Crystal  Space group  Case  Theory  Result
NiFeB  Fmmm  ε_[001] = -1.5%, uniaxial  DFT-PBE  net magnetization 0.62 μ_B/atom
Cd2Zn2S3Se  P3m1  -  MACE-MPA-0 (machine-learned potential)  elastic tensor component C44 14.16 GPa